r2SCAN meta-GGA gives the (0001) surface of rhombohedral MgCaGe3O8 (R-3m, rhombohedral) a surface energy γ of 0.9 J/m^2.
r2SCAN meta-GGA predicts that the (102) surface of orthorhombic InZnAsSe (I212121, orthorhombic) has a surface energy γ of 0.5 J/m^2.
r2SCAN+rVV10 gives the (103) surface of tetragonal Pb2GaSb (I-42d, tetragonal) a surface energy γ of 0.6 J/m^2.
r2SCAN meta-GGA gives the (11-22) surface of Zr3Ti2Al3 (P63/mcm) a surface energy γ of 1.9 J/m^2.
r2SCAN+rVV10 gives the (210) surface of CuAu-I Ga0.5Al0.5As a surface energy γ of 1.2 J/m^2.
r2SCAN meta-GGA predicts that the (301) surface of tetragonal ZnK2SiTe4 (I-42m, tetragonal) has a surface energy γ of 0.3 J/m^2.
r2SCAN meta-GGA predicts that the (110) surface of monoclinic Cu3Ni4Hf2 (C2/m, monoclinic) (nonmagnetic calculation) has a surface energy γ of 2.2 J/m^2.
r2SCAN meta-GGA gives the (100) surface of monoclinic Zn3LiCsO4 (Cm, monoclinic) (remark: may be polar) a surface energy γ of 0.5 J/m^2.
r2SCAN meta-GGA predicts that the (011) surface of orthorhombic ZrZnN2 (Pna21, orthorhombic) (remark: may be polar) has a surface energy γ of 1.7 J/m^2.
r2SCAN meta-GGA gives the (21-30) surface of hexagonal Al3RuZr2 (P63/mmc, hexagonal) a surface energy γ of 1.9 J/m^2.
r2SCAN meta-GGA gives the (110) surface of monoclinic BiPbPd2 (Cm, monoclinic) a surface energy γ of 0.6 J/m^2.
r2SCAN meta-GGA predicts that the (201) surface of tetragonal K2N3Br (P4/mbm, tetragonal) has a surface energy γ of 0.2 J/m^2.
r2SCAN meta-GGA predicts that the (105) surface of tetragonal W2Ta3 (I4/mmm, tetragonal) has a surface energy γ of 3.0 J/m^2.
r2SCAN meta-GGA gives the (20-23) surface of hexagonal TiZr2N (P63/mmc, hexagonal) a surface energy γ of 2.0 J/m^2.
r2SCAN meta-GGA predicts that the (10-12) surface of hexagonal WSi2 has a surface energy γ of 2.0 J/m^2.
r2SCAN meta-GGA gives the (100) surface of WMoB (Fmmm) a surface energy γ of 3.1 J/m^2.
r2SCAN+rVV10 predicts that the (100) surface of monoclinic Pb5S2Br6 (C2/m, monoclinic) has a surface energy γ of 0.2 J/m^2.
r2SCAN meta-GGA predicts that the (101) surface of orthorhombic Sn5Sr2Li3 (Ibam, orthorhombic) has a surface energy γ of 0.5 J/m^2.
r2SCAN meta-GGA gives the (11-2) surface of monoclinic CuSc2Ge (P21/m, monoclinic) a surface energy γ of 1.2 J/m^2.
r2SCAN meta-GGA predicts that the (211) surface of tetragonal Ta5Si3 has a surface energy γ of 2.5 J/m^2.
r2SCAN meta-GGA gives the (100) surface of CaGeO3 garnet a surface energy γ of 2.0 J/m^2.
r2SCAN meta-GGA predicts that the (311) surface of Ru2Ir3 (C2/c) has a surface energy γ of 2.9 J/m^2.
r2SCAN meta-GGA gives the (118) surface of tetragonal PtFe2 (I41/amd, tetragonal) a surface energy γ of 2.0 J/m^2.
r2SCAN meta-GGA predicts that the (111) surface of orthorhombic V5Si4 (Pnma, orthorhombic) has a surface energy γ of 2.1 J/m^2.